Simulation summary

The (100) surface plane of orthorhombic ordered CdS<sub>0.8</sub>Se<sub>0.2</sub> (space group Imm2, no. 44) (thickness t = 8.3 Å) was studied in PBEsol, where its ionization energy equals 5.9 eV. A neutral Se-on-W antisite in a sheet of WSe2 (36-atom cell) was studied in HSE03, where its ionization energy equals 5.0 eV. Within PBE, the (010) surface plane of monoclinic TaNbO<sub>5</sub> (space group Cm, no. 8) (thickness t = 3.8 Å) is found to have an ionization energy of 6.7 eV. The (100) surface plane of orthorhombic ordered Cd<sub>0.8</sub>Zn<sub>0.2</sub>Te (space group Imm2, no. 44) (thickness t = 4.6 Å) was studied in HSE06@PBE, where its ionization energy equals 5.9 eV.